Compound, Space group, Case, Functional, Remark, Result
gallium nitride (GaN), -, "B–As defect pair (B_Ga–As_N), charge +1, Cs symmetry, local vibrational mode: the 7th highest of 7, in a phonon gap", r²SCAN, "its lab check passed, but had no case like this", harmonic wavenumber 384 cm-1; harmonic wavenumber (¹⁰B in place of ¹¹B at the defect's B) 388 cm-1; harmonic wavenumber (¹⁵N in place of ¹⁴N at an N 1.58 Å from the defect's B) 380 cm-1
amorphous InGaZnO_x (In/Ga/Zn molar ratio 1/3/6), -, "Zn atom (bonded to 4 O; 3.54 Å from the defect) at an O vacancy (charge +2; the missing O was bonded to 1 In and 3 Zn; nearest metals Zn at 2.2 Å, Zn at 2.2 Å, Zn at 2.3 Å, In at 2.4 Å and Zn at 3.0 Å)", r²SCAN, such values missed their lab check; a learned potential made the glass; includes a lasting rearrangement of the glass, quadrupole coupling C_Q of ⁶⁷Zn 13.7 MHz; field-gradient asymmetry η 0.42
SiH3CH3(a) → CH3(a) + SiH3(a) on Si-terminated CoSi2(111) with 6.3 adsorbed CH2CHCH2 per nm², -, cell cross-section 1.12 nm^2, harmonic transition-state theory on optB88-vdW//rev-vdW-DF2, "the same calculation in rev-vdW-DF2 missed its lab check on clean surfaces' barriers; the surface itself rearranges; the layer rearranges into a higher form than its reference, and a lower one may exist; the barrier may be too high, as the path starts above the reactants' lowest state; a structure isn't fully relaxed; the search may have missed a lower arrangement of the layer; the barrier may be too low, as DFT didn't follow the whole path", "log10 of the backward rate constant in s⁻¹ (300 °C, per site at unit coverages) -7.3"
amorphous In-Ga oxide (In:Ga = 1:1), -, "O atom (bonded to 3 Ga; 2.84 Å from the defect) at an O vacancy (charge 0; the missing O was bonded to 1 In and 2 Ga; nearest metals In at 1.3 Å, Ga at 1.6 Å, In at 3.5 Å, Ga at 3.5 Å and Ga at 3.5 Å)", r²SCAN, such values missed their lab check; a learned potential made the glass; includes a lasting rearrangement of the glass, quadrupole coupling C_Q of ¹⁷O 5.75 MHz; field-gradient asymmetry η 0.27
pristine Pt(111) surface, -, "reaction AlMe2(OiPr) → AlMe(OiPr)* + Me* (dissociative adsorption), periodic surface cell, 1.07 nm²", rev-vdW-DF2//r²SCAN+rVV10, r2SCAN+rVV10 missed its lab check on barriers; a higher saddle may lie on the way; a lower path may exist; its electronic state is in doubt; the saddle covers only a later part of the step; the saddle covers only part of the step, reverse barrier 0.39 eV
reaction Co(CH3CH(CH3)NCHCNCH(CH3)CH3)* → Co* + CH3CH(CH3)NCHCNCH(CH3)CH3* on Co/Si-terminated CoSi(100) precovered with 12.8 Si per nm², -, cell cross-section 1.56 nm^2, optB88-vdW//rev-vdW-DF2, "the same calculation in rev-vdW-DF2 missed its lab check on clean surfaces' barriers; the surface itself rearranges; the path may rise further; only an estimate, as no saddle converged", activation barrier from the adsorbed reactant 1.21 eV
inward diffusion of N at the Si-terminated C49-TiSi2(021) surface, -, "axes a < c < b, 1.2 N atoms/nm², from its most stable site on the surface to that up to 2.37 Å deep", rev-vdW-DF2 + harmonic transition-state theory, not checked against measurements; the real surface would probably be partly covered by its own adatoms, log10 of the rate constant in s⁻¹ (200 °C) -13.5; log10 of the rate constant in s⁻¹ (300 °C) -8.9; log10 of the rate constant in s⁻¹ (400 °C) -5.7
HZO (HfZrO4), No. 7, "Si–C defect pair (Si_Hf–C_O), polar orthorhombic phase, Hf and Zr in alternate (001) planes, charge -1, spin 1/2, on the O site with 2 Hf and 2 Zr at a mean 2.19 Å, about C1 symmetry, nucleus: Hf with 6 O at 2.04 to 2.36 Å and 1 C at 2.35 Å, 2.35 Å from the atom with the most spin", HSE, this charge is never the stable one; the isotropic part lacks core polarization, principal ¹⁷⁷Hf hyperfine value (smallest in size) 58.1 MHz; principal ¹⁷⁷Hf hyperfine value (middle in size) 58.9 MHz; principal ¹⁷⁷Hf hyperfine value (largest in size) 87.0 MHz
amorphous In-Ga-Zn oxide (In:Ga:Zn = 2:1:3), -, "Zn atom (bonded to 4 O; 3.95 Å from the defect) at an O vacancy holding one H (charge -1; as H on metal; the missing O was bonded to 2 In and 2 Zn; nearest metals Zn at 1.5 Å, In at 1.7 Å, Zn at 2.1 Å, In at 2.5 Å and In at 3.5 Å)", r²SCAN, "such values missed their lab check; a learned potential made the glass; it may ionize in a larger cell; metals trap two of the electrons, and in HSE06 such forms are almost never as stable as charge +1", quadrupole coupling C_Q of ⁶⁷Zn 25.2 MHz; field-gradient asymmetry η 0.59
a regular Si-Si bond with added H and OH near the interface of SiO2 on Si(001) (model 3), -, 1.6 Å into the Si from interface 1, r²SCAN, one site in one model; a lower structure may be missing; its depth differs with its charge; not checked against measurements, passivation reaction energy (negative if exothermic) exchanging atoms with H2 molecules and O2 molecules (Fermi level at mid-gap of Si) -2.82 eV; passivation reaction energy (negative if exothermic) from H2O (Fermi level at mid-gap of Si) -0.33 eV
amorphous InGaZnO_x (In/Ga/Zn molar ratio 2/2/1), -, "In atom (bonded to 5 O; 3.59 Å from the defect) at interstitial H (charge -1; as a hydroxyl; nearest metals In at 2.6 Å, Ga at 2.7 Å, In at 2.8 Å, Ga at 2.8 Å and In at 2.8 Å)", r²SCAN, "such values missed their lab check, which had only other elements; a learned potential made the glass; metals trap two of the electrons, and in HSE06 such forms are almost never as stable as charge +1; includes a lasting rearrangement of the glass", quadrupole coupling C_Q of ¹¹⁵In 283 MHz; field-gradient asymmetry η 0.23
5-layer stack of MoSe2 in AbA BcB AbA BcB CaC stacking, -, "stacking order: bottom → top, anions: uppercase", optB86b-vdW, not checked against measurements, mean electrostatic potential at layer 2's atoms minus layer 1's (from the bottom) -39.4 mV; mean electrostatic potential at layer 3's atoms minus layer 2's (from the bottom) 47.6 mV; mean electrostatic potential at layer 4's atoms minus layer 3's (from the bottom) -50.5 mV; mean electrostatic potential at layer 5's atoms minus layer 4's (from the bottom) -60.1 mV
gaseous Sn(GeH3)Cl3, -, name: trichloro(germyl)tin, G0W0@ωB97X-D3(BJ)//ωB97X-D3(BJ), not checked against measurements, "binding energy of occupied level 8 (counted from the highest, with levels of like energy grouped) 19.6 eV; binding energy of occupied level 9 (counted from the highest, with levels of like energy grouped) 24.7 eV; binding energy of occupied level 10 (counted from the highest, with levels of like energy grouped) 25.5 eV"
beta-silicon nitride, -, "Bi at the Si position (Bi_Si), charge 0, spin 1/2, about Cs symmetry, nucleus: N with 2 Si at 1.70 Å and 1 Bi at 2.09 Å, 3.32 Å from the atom with the most spin", r²SCAN on HSE06 geometries, this charge is never the stable one; in a test radical the isotropic part was over 25% off the all-electron value, isotropic ¹⁴N hyperfine coupling a 36.7 MHz; axial ¹⁴N hyperfine coupling b (A∥ = a + 2b) 4.86 MHz
interstitial H in amorphous In-Sn oxide (In:Sn = 5:1), -, 155-atom sample no. 4, HSE06 (relaxed in HSE06) + transition-state theory with r²SCAN prefactors, "a learned potential made the glass; the activation energy is too high, to judge by measurements on In-Ga-Zn oxides", "log10 of the defect's diffusivity in cm²/s (charge +1, at 100 °C) -20.9; log10 of the defect's diffusivity in cm²/s (charge +1, at 200 °C) -16.8; log10 of the defect's diffusivity in cm²/s (charge +1, at 300 °C) -14.1; log10 of the defect's diffusivity in cm²/s (charge +1, at 400 °C) -12.2"
Ni, Fm-3m, "Sn migration by the vacancy mechanism, path: the lowest for long-range travel, on Ni's site, paired with a vacancy of Ni", GGA-PBEsol, the same calculation in RPBE missed its lab check, lowest principal value of the saddle's elastic dipole less the ground state's orientation average (positive if it expands the crystal) -1.9 eV; middle principal value of the saddle's elastic dipole less the ground state's orientation average (positive if it expands the crystal) 0.7 eV; highest principal value of the saddle's elastic dipole less the ground state's orientation average (positive if it expands the crystal) 8.8 eV
amorphous In-Ga-Zn oxide (In:Ga:Zn = 1:2:1), -, "In atom (neighbours O at 2.13, 2.15, 2.16, 2.19, 2.20 and 2.26 Å; nearest metal Zn at 2.90 Å; 5.13 Å from the defect) at an O vacancy with one H 3.8 Å away (charge 0; as H on metal; the missing O was bonded to 1 In and 2 Ga; the metals nearest to the vacant site are In at 1.5 Å, Ga at 1.8 Å, Zn at 2.3 Å, Ga at 2.8 Å and Zn at 3.7 Å)", HSE06 on r²SCAN geometries, a learned potential made the glass; this form is never the stable one in HSE06, net s spin on the atom (in its PAW sphere) 0.001 electrons; net p spin on the atom (in its PAW sphere) 0.001 electrons; net d spin on the atom (in its PAW sphere) 0.001 electrons
reaction Ru(PhEt)(chd)* → Ru(PhEt)* + chd* on Ru(0001) precovered with 7.5 O per nm², -, "1.59 nm² cell, PhEt: ethylbenzene, chd: 1,3-cyclohexadiene", harmonic transition-state theory on optB88-vdW//rev-vdW-DF2, "the same calculation in rev-vdW-DF2 missed its lab check on clean surfaces' barriers; the path may rise further; any barrier to entering the layer is left out; only an estimate, as no saddle converged; may be too fast, as any rise to the separated fragments isn't counted", "log10 of the reaction probability per collision from the gas (300 °C, if the layer doesn't block it) -2.7"
aluminum nitride (AlN), No. 216, "cleavage on the (111) plane, complementary Al- and N-terminated surfaces, initial interplanar distance 1.89 Å at the cleavage plane", r²SCAN, may depend on the slab's thickness, "rigid separation energy (rigidly separated, far apart) 8.281 J/m²"
rutile SnO2, P42/mnm, "Mg on Sn's site, net spin 1 μB at charge -1 and 0 μB at charge -2", HISS, "from an extrapolated curve; such barriers missed their lab check, and real ones can be far lower", classical capture barrier from the configuration-coordinate curves (hole capture at charge -2) 0.06 eV
Pca2₁ Hf0.5Zr0.5O2 with Y on 6.25% and P on 6.25% of the cation sites, -, "unstressed, one Hf14Zr14Y2P2O64 special quasi-random structure, single-domain, long axis labelled 1, positive 3 along the polarization relative to the fluorite parent phase", r²SCAN+rVV10, not checked against measurements; functionals disagree widely, piezoelectric constant e33 -0.79 C/m²
hexagonal lanthanum oxide, No. 164, "Co at the La position (Co_La), charge +1, spin 5/2, about C3v symmetry, nucleus: Co with 4 O at 1.79 to 1.84 Å, part of the defect and with the most spin", HSE, not checked against measurements, quadrupole coupling eQVzz/h of ⁵⁹Co 72.1 MHz; field-gradient asymmetry η 0.00
baddeleyite (zirconia), -, "Ru at the Zr position (Ru_Zr), charge +2, spin 1, about C1 symmetry, nucleus: O with 1 Ru at 1.84 Å and 2 Zr at 2.29 to 2.30 Å, 1.84 Å from the atom with the most spin", HSE, the ground state is unsure, net p spin on the atom (in its PAW sphere) 0.153 electrons
SiO2 layer on the (1-100) surface of GaN, -, O atom (bonded to 1 Si at 1.58 Å and 1 Ga at 1.79 Å with an angle of 124°; 4.6 Å from the defect's centre; 0.6 Å into the amorphous SiO2 from the interface) at an O vacancy (charge 0; 1.4 Å into the amorphous SiO2 from the interface) in a stack, HSE, one small model of the interface, intrinsic-atomic-orbital (IAO) charge of O (ground state) -0.87 e